{"formula": "La2S2Te", "sg": "Immm", "xc": "DFT-PBEsol", "formation enthalpy [eV atom⁻¹]": -1.94}
{"formula": "K2HgTe", "sg": "Fm-3m", "xc": "DFT-PBEsol", "formation enthalpy [eV atom⁻¹]": -0.73}
{"formula": "LaAlGa2", "sg": "P-3m1", "xc": "DFT-PBEsol", "formation enthalpy [eV atom⁻¹]": -0.48}
{"formula": "PtCo3Si4", "sg": "R3", "xc": "DFT (LDA)", "remark": "doubtful: it includes the strain energy of another functional's geometry", "formation enthalpy [eV atom⁻¹]": -0.64}
{"formula": "W2TiMoTe8", "sg": "P-6m2", "xc": "r²SCAN+SOC", "remark": "doubtful: it includes the strain energy of another functional's geometry", "formation enthalpy [eV atom⁻¹]": -0.26}
{"formula": "Ta2C", "sg": "Fd-3m", "lab value": "Ta2C (hexagonal): formation enthalpy -202.9 kJ/mol (298 K)", "xc": "DFT (LDA)", "remark": "doubtful: it includes the strain energy of another functional's geometry", "formation enthalpy [eV atom⁻¹]": -0.48}
{"formula": "LiCuSe", "sg": "F-43m", "xc": "PET-OMat-S (machine-learned potential)", "formation enthalpy [eV atom⁻¹]": -0.65}
{"formula": "ordered Mg0.5Hg0.5Se0.25Te0.75", "sg": "P-4m2", "xc": "r²SCAN+rVV10", "formation enthalpy [eV atom⁻¹]": -0.59}